DFT results

TaN (P-6m2, #187), Br_i diffusion, Br on the N site with that atom kicked out in the ground state, along the fastest diffusion direction, [001], HBr and H2 at 1 bar each, assuming a dilute solution and no compound formation / PBEsol + harmonic transition-state theory on rescaled r²SCAN geometries and vibrations (remark: not checked against measurements; the small cell strains the interstitial, raising its energy; the small cell strains the saddle, raising its energy; a lower path may have been missed; reaching this path from the most stable site may cost more) / base-10 logarithm of the permeability in atoms per meter per second at 100 °C: -215.7 / base-10 logarithm of the permeability in atoms per meter per second at 400 °C: -112.3 / base-10 logarithm of the permeability in atoms per meter per second at 800 °C: -64.3
V2AlC (P63/mmc, #194), O_i diffusion, along the fastest axis, which lies in the (001) plane, O2 pressure of 1 bar, dilute-solution approximation, ignoring compound phases / PBEsol + harmonic transition-state theory on rescaled r²SCAN geometries and vibrations (remark: not checked against measurements; one saddle of the network is mostly a move of host atoms, with an assumed prefactor; beyond the dilute limit, so only a formal value) / base-10 logarithm of the permeability in atoms per meter per second at 100 °C: 33.7 / base-10 logarithm of the permeability in atoms per meter per second at 400 °C: 26.5 / base-10 logarithm of the permeability in atoms per meter per second at 800 °C: 23.2
Ti5Si3 (P63/mcm, #193), N_i diffusion, fastest diffusion direction [001], 1 bar N2, dilute limit assumed, compound formation neglected / r²SCAN+rVV10 + harmonic transition-state theory on rescaled r²SCAN geometries and vibrations (remark: not checked against measurements; beyond the dilute limit, so only a formal value) / base-10 logarithm of the permeability in atoms per meter per second at 100 °C: 28.7 / base-10 logarithm of the permeability in atoms per meter per second at 400 °C: 23.6 / base-10 logarithm of the permeability in atoms per meter per second at 800 °C: 21.4